Simulation summary

* TiSnSe4, freestanding sheet: DFT-r2SCAN vacuum work function 5.95 eV
* SiC3 (space group No. 115): DFT-PBE bulk modulus B 276 GPa
* AuBiSe2 (space group No. 156), keeping the AuBiS2 lattice: DFT (LDA) density of states within about 0.2 eV of the Fermi energy 0.344 states/eV per atom
* Cd6S3Se2Te (space group No. 8): Stillinger-Weber (force field) bulk modulus B 55 GPa
* PbSrSn2O6 (space group No. 187), at a pressure of 1.5 GPa: HSE06@PBE calculated lowest direct bandgap 4.149 eV
* FeCo6Pt7 (space group P4/mmm): DFT-r2SCAN magnetic moment per atom 1.31 μB/atom
* Ge2CSe6 (space group No. 21), at a pressure of 4.5 GPa: DFT (LDA) average volume per atom 26.8 A^3/atom
* chalcopyrite AgGaS2 (space group No. 122), (001)-plane biaxial strain: +1%: PET-OMat-S (machine-learned potential) strain energy 0.681 meV per atom, average of the two in-plane principal stresses (tension taken as positive) 0.499 GPa